When S-site F in free-standing 2H-WS2 single layer is calculated with DFT-HSE06 (remark: such sites, shapes and spins missed their lab check), the net magnetic moment from spin at q = -1 is 0.0 μB, the dNN(F–W), q = -1 is 2.17 Å and the net atomic charge of F from Bader analysis, charge state -1 is -0.75 e.

When a C atom (in C6H18HfN3; bonded to 3 H and N; one of 6 alike) of the adsorbed product of the step Hf(NMe2)4 → Hf(NMe2)3* + NMe2* on Ru(0001) surface with a 1/4 ML p(2×2) oxygen adlayer in hcp hollow sites (surface coverage 0.99 nm⁻²) is calculated with r2SCAN on r2SCAN+rVV10 geometries (remark: the product may have lower forms), the ground-state QTAIM charge of C is 0.33 e, the net Bader charge of the core-ionized carbon atom, core-hole charge included is -0.76 e, the Bader electrons gained by the adsorbate upon core-hole creation (overestimates the charge transfer) is 0.52 and the max–min spread in initial-state C 1s chemical shifts among like atoms is 0.21 eV.